rutile HfO$_2$, (1 0 0) face, film thickness 12.0 Å | HSE06@PBE | ionization potential (IP) 8.95 eV
ZnSiPAs (space group No. 9) | r2SCAN | m$_h$* (harmonic average over directions) 0.238 m₀
ordered Hf$_{0.2}$Zr$_{0.8}$ (space group No. 187) | r2SCAN | mean density of states in a window of roughly ±0.4 eV centred on E$_F$ 0.987 states/eV per atom
BiSb$_3$SeTe$_5$ (space group No. 8) | PBE+D3(BJ) | a-axis lattice constant 7.376 Å | lattice parameter b 4.253 Å | cell length c 19.97 Å
InAl$_6$P$_7$ (space group No. 8), neutral In antisite on the Al site (site 4 of 6), 42-atom cell, chemical potentials of the pure elements | PBE (remark: doubtful: it includes the strain energy of another functional's geometry) | defect formation energy 0.98 eV
B2 RhAl (space group No. 221) | r2SCAN | mean density of states in a window of roughly ±0.4 eV centred on E$_F$ 0.300 states/eV per atom | G$_H$ 110.8 GPa | VRH Young's modulus 283.5 GPa | elastic stiffness c11 347.0 GPa | elastic stiffness c12 148.4 GPa | elastic stiffness c44 119.2 GPa
Al$_3$Ni$_2$ (space group No. 166), (0001) face, film thickness 9.9 Å | PBE | computed electronic band gap 0.00 eV
ordered Ta$_{0.5}$Nb$_{0.5}$P (space group No. 44), (1 0 0) face, film thickness 10.0 Å | HSE06 | work function Φ 4.86 eV
Zr$_2$Rh (space group No. 140), (1 0 1) face, film thickness 8.4 Å | r2SCAN | surface energy γ 1.81 J m-2
Sn$_2$PbSi (space group No. 25) | PBEsol+D3(BJ) | mean density of states in a window of roughly ±0.4 eV centred on E$_F$ 0.166 states/eV per atom
ordered In$_{0.5}$Ga$_{0.5}$S (space group No. 160) | PBE+D3(BJ) | G$_H$ 19.97 GPa | VRH Young's modulus 49.54 GPa | elastic stiffness c11 90.02 GPa | elastic stiffness c12 26.19 GPa
Ge$_5$Si$_7$ (space group No. 156), Al-for-Si substitution (site 4 of 7), 1/21 substitution | PET-OMat-S (machine-learned potential) | ΔE$_{sub}$ 0.43 eV
TaNi3 (space group Pmmn), (100) surface, 6.3 Å film | vdW-DF-cx (remark: doubtful: it includes the strain energy of another functional's geometry) | surface energy γ 2.95 J m-2
ordered In$_{0.5}$Al$_{0.5}$As$_{0.5}$Sb$_{0.5}$ (space group No. 160), neutral Al antisite on the In site, 28-atom cell, chemical potentials of the pure elements | PBE | defect formation energy -0.23 eV
CdSbS2Cl (space group Pnma), (001) surface, 12.8 Å film | HSE06 | EA 4.34 eV
Ta$_5$VC$_6$ (space group No. 12), (1 0 0) face, film thickness 19.8 Å | PET-MAD-S 1.6 (machine-learned potential) | surface energy γ 1.28 J m-2
zinc blende Si$_{0.5}$Ge$_{0.5}$, neutral Ge interstitial, 32-atom host supercell, Si-rich regime | PET-MAD-S 1.6 (machine-learned potential) | defect formation energy 3.89 eV
NbP (space group I41md) | PBEsol | a-axis lattice constant 3.320 Å | cell length c 11.29 Å | density ρ 6.611 g/cm3 | average nearest-neighbor distance 2.519 Å | shortest nearest-neighbor distance 2.519 Å [expt.: a = 3.34, c = 11.408 Å (β), density 6.5 g/cm³ (tetragonal, 298 K)]
4H-Cu, (10$\bar{1}$0) face, film thickness 6.7 Å | LDA (remark: doubtful: the k-mesh, or the interpolation on it, may be too coarse) | mean density of states in a window of roughly ±0.2 eV centred on E$_F$ 0.375 states/eV per atom
GaBNP (space group No. 160), (11$\bar{2}$0) face, film thickness 9.6 Å | PBE | EA 4.17 eV
ordered Na$_{0.5}$Li$_{3.5}$B$_2$O$_5$ (space group No. 1) | PBE0@PBE | computed electronic band gap 6.94 eV
InGaAlN3 (space group P3m1), neutral N vacancy (next to 3 Al and 1 Ga), 36-atom cell, from the pure elements | LDA (remark: doubtful: it includes the strain energy of another functional's geometry) | defect formation energy 5.07 eV
MoSeTe (space group No. 186), 2D slab, 2-layer stack | HSEsol | computed minimum direct band gap 1.190 eV
InAl5As6 (space group P3m1), neutral In-on-Al antisite (site 4 of 5), 48-atom cell, from the pure elements | SevenNet-0+D3(BJ) (machine-learned potential) | defect formation energy 0.54 eV
ordered GeSe$_{0.5}$Te$_{0.5}$ (space group No. 8) | PBEsol | computed widest band gap in the vicinity of the Fermi level 0.409 eV | computed HOMO-LUMO energy gap ΔE$_{HL}$ 0.409 eV
SnSSe (space group No. 12), 2D slab, 1-layer slab | HSE06 | computed minimum direct band gap 1.823 eV
Ba$_2$Zr$_6$BCl$_{17}$ (space group No. 87), Se-for-Cl substitution (site 4 of 4), 1/17 substitution | PBEsol (remark: doubtful) | net magnetic moment of the simulation cell (spin only) 1 μ_B | maximum site-projected spin moment 0.195 μ_B
ZrSn3AsTe7 (space group Cm), close pair | PBEsol | d$_{min}$(As–As) 4.837 Å
Ti$_2$ZnSn (space group No. 47), (1 1 0) face, film thickness 4.7 Å | PBE | mean density of states in a window of roughly ±0.2 eV centred on E$_F$ 1.339 states/eV per atom
Bi$_3$SbTe$_6$, neutral Sb antisite on the Bi site (site 3 of 3) in a sheet, periodic cell with 20 atoms | PBEsol (remark: doubtful) | ionization potential (IP) 5.28 eV
ordered AgI$_{0.5}$Br$_{0.5}$ (space group No. 123) | PBE0@PBE | computed electronic band gap 2.12 eV
BeCdSn$_2$P$_4$ (space group No. 82) | PBE | m$_h$* (harmonic average over directions) 0.169 m₀ | G$_H$ 37.67 GPa | VRH Young's modulus 94.69 GPa | highest Γ-point phonon frequency of the simulation cell 512.9 cm^-1 | CdSnP$_2$–BeSnP$_2$ mixing energy (I$\bar{4}$2d endmembers as reference) 25.75 meV/atom | Voigt-Reuss-Hill Poisson ratio ν$_{VRH}$ 0.257